According to r2SCAN, a freestanding 0.41-nm-thick (110)-oriented thin film of iridium (Fm-3m, cubic) (3 ML thick) (remark: not checked against measurements) has an energy per atom relative to the bulk crystal at 0 K of 1.340 eV per atom and an energy relative to bulk, normalised to the nominal surface area (T = 0 K) of 3.07 J/m2. At the PBEsol on rescaled r²SCAN geometries level, a free-standing 1.14 nm thick (100) film of Rh (Fm-3m) (6 atomic layers) (remark: not checked against measurements) shows an energy per atom relative to the bulk crystal at 0 K of 0.414 eV per atom and an energy relative to bulk, normalised to the nominal surface area (T = 0 K) of 2.79 J/m2. At the RPBE on rescaled r²SCAN geometries level, a free-standing 1.11 nm thick (100) film of W (Im-3m) (7 atomic layers) (remark: not checked against measurements; the relaxation wasn't fully converged) shows an energy per atom relative to the bulk crystal at 0 K of 0.698 eV per atom and an energy relative to bulk, normalised to the nominal surface area (T = 0 K) of 3.83 J/m2. At the r2SCAN level, a freestanding 0.47-nm-thick (110)-oriented thin film of elemental tantalum (Im-3m, cubic) (2 ML thick) (remark: not checked against measurements) shows an energy per atom relative to the bulk crystal at 0 K of 1.245 eV per atom and an energy relative to bulk, normalised to the nominal surface area (T = 0 K) of 2.58 J/m2. At the PBEsol on rescaled r²SCAN geometries level, a freestanding NW (wire axis ∥ [100], D = 1.29 nm) of nickel monoaluminide (Pm-3m, cubic) (32 atoms per unit cell, composition Al16Ni16) (remark: not checked against measurements) shows an energy per atom relative to the bulk crystal at 0 K of 0.521 eV per atom and an energy relative to bulk, normalised to the nominal surface area (T = 0 K) of 2.30 J/m2. According to RPBE on rescaled r²SCAN geometries, a free-standing 0.44 nm thick (110) film of Au (Fm-3m) (3 atomic layers) (remark: not checked against measurements) has an energy per atom relative to the bulk crystal at 0 K of 0.373 eV per atom and an energy relative to bulk, normalised to the nominal surface area (T = 0 K) of 0.72 J/m2. At the PBEsol level, a freestanding 0.2-nm-thick (110)-oriented thin film of cobalt monoaluminide (Pm-3m, cubic) (1-atom-thick layer) (remark: not checked against measurements) shows an energy per atom relative to the bulk crystal at 0 K of 1.642 eV per atom and an energy relative to bulk, normalised to the nominal surface area (T = 0 K) of 2.33 J/m2. At the r2SCAN level, a free-standing 0.98 nm diameter [111] nanowire of Ag (Fm-3m) (31 atoms per repeat) (remark: not checked against measurements) shows an energy per atom relative to the bulk crystal at 0 K of 0.506 eV per atom and an energy relative to bulk, normalised to the nominal surface area (T = 0 K) of 1.15 J/m2.